[PBE0-D3(BJ)//ωB97X-D3(BJ)] gas-phase dissociative ionization e⁻ + InMe(SiH3) → In(SiH3) + CH3⁺ + 2 e⁻ (remark: not checked against measurements): thermochemical threshold energy at 0 K = 11.26 eV
[CCSD(T)//ωB97X-D3(BJ)] dissociative electron attachment to gas-phase W(OH)3 producing W(OH)2⁻ and OH (remark: not checked against measurements; a ground state's spin is unsure): thermochemical threshold energy at 0 K = 3.68 eV
[PBE0-D3(BJ)//ωB97X-D3(BJ)] gas-phase ion-pair formation e⁻ + WO2(NMe2)2 → WO(NMe2)2⁺ + O⁻ + e⁻ (remark: not checked against measurements): thermochemical threshold energy at 0 K = 11.99 eV
[PBE0-D3(BJ)//ωB97X-D3(BJ)] dissociation of an isolated AlH2(CF3) molecule into AlH(CF3) and H⁻ upon capture of a free electron (remark: not checked against measurements): thermochemical threshold energy at 0 K = 2.78 eV
[B2GP-PLYP-D3(BJ)//ωB97X-D3(BJ)] gas-phase dissociative electron attachment e⁻ + Ge(CH2tBu)Cl3 → Ge(CH2tBu)Cl2⁻ + Cl (remark: not checked against measurements): thermochemical threshold energy at 0 K = 1.13 eV
[B2GP-PLYP-D3(BJ)//ωB97X-D3(BJ)] gas-phase dissociative ionization e⁻ + InMe3(SMe2) → InMe3 + Me2S⁺ + 2 e⁻ (remark: not checked against measurements): thermochemical threshold energy at 0 K = 9.13 eV
[B2GP-PLYP-D3(BJ)//ωB97X-D3(BJ)] gas-phase ion-pair formation e⁻ + Y(EtCp)2 → Y(EtCp)⁺ (rearranged) + EtCp⁻ + e⁻ (remark: not checked against measurements): thermochemical threshold energy at 0 K = 7.78 eV
[B2GP-PLYP-D3(BJ)//ωB97X-D3(BJ)] the gas-phase ion-pair formation e⁻ + SiFBrI2 → SiFI2⁺ + Br⁻ + e⁻ (remark: not checked against measurements): thermochemical threshold energy at 0 K = 8.02 eV
[ωB97M-V//ωB97X-D3(BJ)] gas-phase DEA pathway from ZrCl(NH2) to the fragment anion NH2⁻ and its neutral counterpart ZrCl (remark: not checked against measurements; a ground state's spin is unsure): thermochemical threshold energy at 0 K = 3.79 eV
[ωB97M-V//ωB97X-D3(BJ)] electron-impact ion-pair formation from gas-phase CFCl2 giving CFCl⁺ and Cl⁻ (remark: not checked against measurements): thermochemical threshold energy at 0 K = 9.02 eV
[ωB97M-V//ωB97X-D3(BJ)] the gas-phase dissociative ionization e⁻ + GeHFCl2 → GeHFCl + Cl⁺ + 2 e⁻ (remark: not checked against measurements): thermochemical threshold energy at 0 K = 17.01 eV
[B2GP-PLYP-D3(BJ)//ωB97X-D3(BJ)] dissociation of an isolated CrF4 molecule into CrF3 and F⁻ upon capture of a free electron (remark: not checked against measurements): thermochemical threshold energy at 0 K = 0.43 eV